| formula | space group | case | theory | result |
|---|---|---|---|---|
| CuInGa₄O₈ | #216 | neutral In antisite on the Ga site (InGa), 28 atoms per supercell | OFR2 | DOS within ~0.4 eV of E_F 0.394 states/eV per atom; near-E_F spin polarization -14.11 %; total spin magnetic moment of the cell 0.208 μB; maximum spin magnetic moment on a single atom 0.114 μB |
| Sc2RhGa8 | P4/mmm | neutral Sc vacancy, 33-atom cell | r2SCAN+D3(BJ)-ATM | DOS within ~0.4 eV of E_F 0.324 states/eV per atom |
| CsSiTe3 | Cc | P substituting for Si (site 1 of 2), 1 in 8 | PBEsol | energy of substitution 1.12 eV |
| Ta5Mo2 | I4/mmm | - | r2SCAN | calculated VBM–CBM gap 0.00 eV |